Li2TaNbO6 in R3, +1% biaxial strain in the (0001) plane / SevenNet-l3i5 (machine-learned potential) / E_strained − E_unstrained 1.389 meV per atom / avg. in-plane stress (+ = tension) 1.986 GPa
antiperovskite Ca3SbN, +2% uniaxial strain along [110] / PW91 / E_strained − E_unstrained 3.063 meV per atom / uniaxial tensile stress (negative in compression) 2.215 GPa
TiMo2 in Fmmm, +2% uniaxial strain along [010] / EAM (force field) / E_strained − E_unstrained 5.109 meV per atom / uniaxial tensile stress (negative in compression) 5.063 GPa
In3AlAs4 in R3m, -0.8% biaxial strain in the (0001) plane / PET-MAD-S 1.6 (machine-learned potential) / E_strained − E_unstrained 1.259 meV per atom / avg. in-plane stress (+ = tension) -0.975 GPa